trigonal F18Sb3Tl in P-3, #147 by r²SCAN+rVV10 shifted to the HSE06 gap -> refractive index perpendicular to the c axis at 589 nm 1.50, index of refraction along c at a wavelength of 589 nm 1.51
triclinic C24H32O5 in P1, #1 by r²SCAN+rVV10 shifted to the HSE06 gap -> n (λ = 589 nm, E at 46° to a) 1.62, n(589 nm) at 29° from the b axis 1.65, n (λ = 589 nm, E at 45° to a) 1.78